DFT results

[DFT-r2SCAN] orthorhombic Al2Ca3Ga3 (space group Cmcm, orthorhombic): stiffness matrix element C44 = 40.4 GPa, stiffness matrix element C55 = 44.4 GPa, stiffness matrix element C66 = 43.3 GPa
[DFT-r2SCAN] rhombohedral LaN3W: stiffness matrix element C11 = 346 GPa, stiffness matrix element C12 = 165 GPa, stiffness matrix element C13 = 91.9 GPa, stiffness matrix element C33 = 277 GPa, stiffness matrix element C44 = 46.5 GPa, stiffness matrix element C14 = 45.7 GPa
[r2SCAN+rVV10] rhombohedral GdRbSe2 (space group R-3m, rhombohedral): stiffness matrix element C11 = 77.6 GPa, stiffness matrix element C12 = 21.3 GPa, stiffness matrix element C13 = 24.4 GPa, stiffness matrix element C33 = 68.7 GPa, stiffness matrix element C44 = 26.6 GPa, stiffness matrix element C14 = 10.6 GPa
[DFT-r2SCAN] monoclinic Al2F2K2O3 (space group C2/m, monoclinic): stiffness matrix element C44 = 17.3 GPa, stiffness matrix element C55 = 24.3 GPa, stiffness matrix element C66 = 15.1 GPa, stiffness matrix element C15 = 3.6 GPa, stiffness matrix element C25 = 0.2 GPa, stiffness matrix element C35 = -0.9 GPa